Computed values

In$_{4}$La$_{3}$Y [P4/mmm], neutral $\mathrm{In_{La}}$ (8-fold site), periodic cell with 32 atoms by r2SCAN+SOC -> average DOS within approximately ±0.4 eV of the Fermi level 0.686 states/eV per atom
S$_{5}$Sn$_{4}$ [I4/m], neutral $\mathrm{V_{S}}$ (5-fold site), periodic cell with 36 atoms by r2SCAN -> average DOS within approximately ±0.4 eV of the Fermi level 0.107 states/eV per atom
Mg5Au6Ga [C2/m], neutral Ga-on-Mg antisite (next to 8 Au, 2 Ga and 4 Mg), 24-atom cell by MGGAC (remark: doubtful) -> average DOS within approximately ±0.4 eV of the Fermi level 0.312 states/eV per atom
Au$_{3}$Ca$_{4}$Ir$_{4}$Ru [P2/m] by LDA -> average DOS within approximately ±0.4 eV of the Fermi level 0.705 states/eV per atom
Ti7VC2N6 [P1], neutral Ti vacancy (site 7 of 7), 32-atom cell by r2SCAN -> average DOS within approximately ±0.4 eV of the Fermi level 0.370 states/eV per atom
CoRu$_{5}$Ta$_{2}$ [P4/mmm], $\mathrm{Nb_{Ta}}$ (next to 4 Co and 8 Ru), dopant: Nb, 25% by HSEsol -> average DOS within approximately ±0.4 eV of the Fermi level 0.818 states/eV per atom
HgO$_{6}$PdRh$_{2}$ [Cmmm] by rMS-RPBEl -> average DOS within approximately ±0.4 eV of the Fermi level 0.623 states/eV per atom
kotulskite (PdTe) [P63/mmc] by HSE06 -> average DOS within approximately ±0.4 eV of the Fermi level 0.413 states/eV per atom
Co$_{3}$Ir$_{3}$NbW [Amm2], $\mathrm{Ru_{Ir}}$ (site 1 of 2), 1 in every 12 substituted by HSEsol -> average DOS within approximately ±0.4 eV of the Fermi level 0.304 states/eV per atom, spin polarisation in the vicinity of the Fermi level -3.81 %, total magnetic moment per cell 13.9 μB, maximum atom-resolved spin moment 1.862 μB
CrCo4Ga3 [P4/mmm], neutral Co-on-Cr antisite, 32-atom cell by r2SCAN+rVV10 -> average DOS within approximately ±0.4 eV of the Fermi level 0.445 states/eV per atom, spin polarisation in the vicinity of the Fermi level 25.60 %, total magnetic moment per cell 18.06 μB, maximum atom-resolved spin moment 2.268 μB
Ti4SbN2S [P-6m2], neutral Sb vacancy, 32-atom cell by LDA -> average DOS within approximately ±0.4 eV of the Fermi level 0.555 states/eV per atom
kagome iron germanide by v2-sregTM -> average DOS within approximately ±0.4 eV of the Fermi level 0.740 states/eV per atom, spin polarisation in the vicinity of the Fermi level -40.65 %, maximum atom-resolved spin moment 1.471 μB; vs observed: ordered moment 1.7 μB (hexagonal, for Fe, neutron diffraction)